First-principles data

Calculations on Gd2S3 [Pnma] with r²SCAN, with faces that a learned potential relaxed and DFT didn't yield a nanoparticle formation energy ΔE_f at a size of 5 nm, using slab models relaxed only with a machine-learned interatomic potential of -2.184 eV atom⁻¹.

Calculations on F4RbRu [Amm2] with r²SCAN, with faces that a learned potential relaxed and DFT didn't yield a nanoparticle formation energy ΔE_f at a size of 5 nm, using slab models relaxed only with a machine-learned interatomic potential of -2.230 eV atom⁻¹.

Calculations on Nb4W5 [Im-3m] with r²SCAN, with faces that a learned potential relaxed and DFT didn't yield a nanoparticle formation energy ΔE_f at a size of 5 nm, using slab models relaxed only with a machine-learned interatomic potential of 0.392 eV atom⁻¹.

With r²SCAN, with faces that a learned potential relaxed and DFT didn't, we obtain for KNa3B32P36 [P-4m2] a nanoparticle formation energy ΔE_f at a size of 5 nm, using slab models relaxed only with a machine-learned interatomic potential of -0.317 eV atom⁻¹.

Calculations on Na2SiTe4Zn [I-42m] (face: (0 0 1)) with r²SCAN+rVV10, with faces that a learned potential relaxed and DFT didn't yield a nanoparticle formation energy ΔE_f at a size of 5 nm, using slab models relaxed only with a machine-learned interatomic potential of -0.445 eV atom⁻¹.

Calculations on Sc3AsTe [Pnma] with PBEsol, with faces that a learned potential relaxed and DFT didn't yield a nanoparticle formation energy ΔE_f at a size of 5 nm, using slab models relaxed only with a machine-learned interatomic potential of -0.948 eV atom⁻¹.

With PBEsol, with faces that a learned potential relaxed and DFT didn't, we obtain for Ge7Ir3 [Im-3m] a nanoparticle formation energy ΔE_f at a size of 5 nm, using slab models relaxed only with a machine-learned interatomic potential of -0.138 eV atom⁻¹.

With r²SCAN+U, with faces that a learned potential relaxed and DFT didn't, we obtain for Mg5NiO8Zn2 [P4/mmm] (face: (0 0 1)) a nanoparticle formation energy ΔE_f at a size of 5 nm, using slab models relaxed only with a machine-learned interatomic potential of -2.375 eV atom⁻¹.

With r²SCAN+rVV10, with faces that a learned potential relaxed and DFT didn't, we obtain for Cl2Nd3Zn2 [I4/mmm] a nanoparticle formation energy ΔE_f at a size of 5 nm, using slab models relaxed only with a machine-learned interatomic potential of -1.059 eV atom⁻¹.

Calculations on pyrochlore O7Ti2Y2 with r²SCAN, with faces that a learned potential relaxed and DFT didn't yield a nanoparticle formation energy ΔE_f at a size of 5 nm, using slab models relaxed only with a machine-learned interatomic potential of -3.508 eV atom⁻¹.

With r²SCAN, with faces that a learned potential relaxed and DFT didn't, we obtain for LaNb3O6 [P6322] a nanoparticle formation energy ΔE_f at a size of 5 nm, using slab models relaxed only with a machine-learned interatomic potential of -2.775 eV atom⁻¹.

Calculations on Fe10Ga3Sb4 [P63/m] with r²SCAN, with faces that a learned potential relaxed and DFT didn't yield a nanoparticle formation energy ΔE_f at a size of 5 nm, using slab models relaxed only with a machine-learned interatomic potential of 0.201 eV atom⁻¹.

With r²SCAN+rVV10, with faces that a learned potential relaxed and DFT didn't, we obtain for Ba7O15Ti4 [I4/mmm] a nanoparticle formation energy ΔE_f at a size of 5 nm, using slab models relaxed only with a machine-learned interatomic potential of -3.240 eV atom⁻¹.

With r²SCAN, with faces that a learned potential relaxed and DFT didn't, we obtain for B7TlZr4 [P-6m2] a nanoparticle formation energy ΔE_f at a size of 5 nm, using slab models relaxed only with a machine-learned interatomic potential of -0.715 eV atom⁻¹.

With r²SCAN, with faces that a learned potential relaxed and DFT didn't, we obtain for B3GaMgTi [P-3m1] a nanoparticle formation energy ΔE_f at a size of 5 nm, using slab models relaxed only with a machine-learned interatomic potential of -0.423 eV atom⁻¹.

With r²SCAN, with faces that a learned potential relaxed and DFT didn't, we obtain for O7Ru2Sr2 [Cmc2_1] a nanoparticle formation energy ΔE_f at a size of 5 nm, using slab models relaxed only with a machine-learned interatomic potential of -1.857 eV atom⁻¹.